First-principles data

Task: estimate the ωB97M-V/SMD//B3LYP-D4 result for the second transition state in the aqueous cleavage of the Si-H bond of SiH(CH3)2-H (a cluster model of hydrogen-rich SiC or SiCO) by OH⁻ (3 further explicit waters, etchant at 1 mol/L, associative path; at this point: Si-H breaks).
Answer: Si(central)–H(leaving) Wiberg index 0.22, net atomic charge of the silicon centre from intrinsic atomic orbitals 1.31 e and IAO atomic charge on the departing H atom -0.47 e

Q: What does ωB97M-V/SMD//B3LYP-D4 give for the second transition state in the aqueous cleavage of the Si-H bond of Si(SiH3)3-H (a cluster model of silicon) by F⁻ (4 further explicit waters, etchant at 1 mol/L, associative path; at this point: Si-H breaks and H transfer)?
A: The Si(central)–H(leaving) Wiberg index is 0.08, the net atomic charge of the silicon centre from intrinsic atomic orbitals is 0.48 e and the IAO atomic charge on the departing H atom is -0.17 e.